Calculated properties

Crystal & Symmetry & System & Method & Remark & Activation energy for vacancy-mediated diffusion at equilibrium, referenced to the most stable site [eV] \\
\hline
ruthenium metal & No. 194 & Sb impurity & RPBE on r2SCAN geometries & the same calculation in r2SCAN missed its lab check on differences between solutes & 4.32 \\
tungsten & No. 229 & Y impurity & optB86b-vdW on r2SCAN geometries & the same calculation in r2SCAN missed its lab check on differences between solutes & 4.70 \\
zirconium & No. 194 & La impurity & optB86b-vdW on r2SCAN geometries & the same calculation in r2SCAN missed its lab check on differences between solutes & 2.51 \\
niobium metal & No. 229 & Cd impurity & PBEsol on r2SCAN geometries & the same calculation in r2SCAN missed its lab check on differences between solutes & 3.32 \\
aluminum & No. 225 & Cd impurity & r2SCAN & this method missed its lab check on differences between solutes & 1.34 \\